Calculated properties

Task: estimate the PBE result for WMoSi4 (P2) (-3% biaxial strain in the (001) plane) (remark: doubtful: it includes the strain energy of another functional's geometry).
Answer: E_strained − E_unstrained 56.89 meV atom⁻¹

Task: estimate the PET-OMAD-S (machine-learned potential) result for AuCu2 (P-3m1) (-3% uniaxial strain along [0001]).
Answer: E_strained − E_unstrained 6.397 meV atom⁻¹ and stress along the uniaxial loading direction (positive for tension) -5.010 GPa